Task: estimate the r²SCAN+rVV10 result for a surface Ti atom (bonded to 9 Ti, and to 2 O of the adsorbate; 0.2 Å above the adsorbate-free surface's top heavy atom; one of 2 alike) beside reacted RuO4 (split into ORu (on Ti) and 3 × O (on Ti)) on bare Ti(0001) (coverage 0.84 per nm²) (remark: other products may be lower).
Answer: shortest bond length Ti-Ti 2.85 Å, longest bond length Ti-Ti 3.05 Å, shortest bond length Ti-O (to the adsorbate) 1.92 Å and longest bond length Ti-O (to the adsorbate) 1.93 Å